DFT results

HSE06 hybrid DFT run on O vacancy near the amorphous HfO₂/amorphous InGaZn₄O₇ interface, z = 2.7 Å into a-InGaZn₄O₇ (z = 0 at interface 1), bonding neighbors: 1 Ga, 3 Zn (remark: one site in one model; a metastable level; the glass itself may hold the carrier; this method missed its lab check; includes rebonding) finished: vertical CTL (0 → +1) referenced to the VBM of a-InGaZn₄O₇ = 0.72 eV, relaxation energy after the vertical transition from charge 0 to +1 = 1.46 eV, configuration coordinate displacement ΔQ for the +1/0 transition = 15.3 amu^½ Å
HSE06 hybrid DFT run on Zn on Al's site near the interface of amorphous Al2O3 on amorphous InGaZn4O7, 0.4 Å into the amorphous InGaZn4O7 from interface 1, at a site bonded to 5 O (remark: one site in one model; the glass itself may hold the carrier; this method missed its lab check) finished: vertical CTL (0 → -1) referenced to the VBM of a-InGaZn₄O₇ = 2.31 eV, relaxation energy after the vertical transition from charge 0 to -1 = 1.61 eV, configuration coordinate displacement ΔQ for the 0/-1 transition = 4.0 amu^½ Å